DFT results

Crystal & Case & Theory & Remark & Result \\
\hline
α-cristobalite SiO2(101) with 4.9 single silanols per nm² & band of the Si-O stretch of OH bonded to Si (mixed with the bend of OH bonded to Si; motion of the slab's own bonds; 5 modes per cell) at the reacting site before the step O-H* + Hf(MeCp)2Me(OMe) → O-Hf(MeCp)Me(OMe)* + MeCpH, 1.6 nm² cell & rev-vdW-DF2 & - & mean bond distance of the stretching bonds 1.644 Å \\
uncovered (0001) face of ruthenium & band of the C-C stretch of CH3 bonded to C (the 2nd highest in wavenumber of 3 such; 2 modes per cell) at the reacting site after the step Cu(acac)2 → Cu(acac)* + acac*, simulation cell of 1.0 nm² & r2SCAN+rVV10 & the product may have lower forms & mean bond distance of the stretching bonds 1.506 Å; Cartesian IFC between the bonded atoms in the bond direction 17.7 eV/Å²; contribution of the assigned motion to the band 56 % \\
otherwise hydrogen-covered silicon (110) face & band of the Si-H stretch of SiH bonded to three Si (2 modes per cell) beside the reacting site before the step SiHCl3(g) → SiHCl2* + Cl* (at two bonded surface atoms (bare Ge and bare Ge)), simulation cell of 1.3 nm² & r2SCAN+rVV10 & - & mean bond distance of the stretching bonds 1.493 Å; Cartesian IFC between the bonded atoms in the bond direction 15.9 eV/Å² \\
InGaZnO$_4$ (amorphous, surface OH: 6.9 nm⁻²) & band of the Zr-O stretch of O bonded to two Zn and Zr (one mode per cell) at the reacting site before the step O-ZrCl3* + H2O → O-ZrCl2(OH)* + HCl (earlier: ZrCl4 binds at O-H and loses Cl as HCl), simulation cell of 1.2 nm² & r2SCAN+rVV10 & one small patch, and a learned potential made the glass; other bonds also changed, which the equation doesn't show & mean bond distance of the stretching bonds 1.923 Å; Cartesian IFC between the bonded atoms in the bond direction 19.0 eV/Å²; contribution of the assigned motion to the band 75 % \\
uncovered (110) face of molybdenum & band of the symmetric Mo-O stretch of O bonded to C and two Mo (mixed with the symmetric Mo-C stretch of C bonded to three Mo, O and W; one mode per cell) at the reacting site after the step W(CO)6 → W(CO)5* + CO*, simulation cell of 1.1 nm² & r2SCAN+rVV10 & the product may have lower forms & mean bond distance of the stretching bonds 2.151 Å; Cartesian IFC between the bonded atoms in the bond direction 7.1 eV/Å²; contribution of the assigned motion to the band 54 % \\
β-Si$_3$N$_4$(0001) with surface densities of 6.0 nm⁻² for NH$_2$ and 6.0 nm⁻² for NH & band of the N-H stretch of weakly hydrogen-bonded NH bonded to two Si (3 modes per cell) at the reacting site before the step N-H* + HfBr4 → N-HfBr3* + HBr, simulation cell of 1.5 nm² & GGA-PBEsol & - & mean bond distance of the stretching bonds 1.040 Å \\
hydroxylated monoclinic HfO2(-111), with 2.3 terminal OH and 2.3 bridging OH per nm² & band of the antisymmetric Ga-C stretch of CH2 bonded to C and Ga (one mode per cell) at the reacting site after the step O-H* + GaEt3 → O-GaEt2* + C2H6, 1.3 nm² cell & rev-vdW-DF2 & the product may have lower forms & mean bond distance of the stretching bonds 1.985 Å \\
bare Rh(111) & band of the antisymmetric C-H stretch of CH3 bonded to N (2 modes per cell) at the reacting site before the step NMe2* + H* → HNMe2 (earlier: HNMe2 dissociates at a bond to H), 1.0 nm² cell & rev-vdW-DF2 & - & mean bond distance of the stretching bonds 1.106 Å \\